crystal & case & method & remark & effective U for charge state 0 [eV] \\
\hline
substitutional nitrogen on the oxygen site in the vicinity of the polar-face 4H-SiC/SiO$_2$ interface & 0.9 Å into a-SiO$_2$ from interface 1, SiO$_2$/4H-SiC(0001) (Si face), 2 Si neighbors & TASK & one site in one model; its rebonding leaves an atom further out short of a bond; the same calculation in HSE06 missed its lab check & 1.33 \\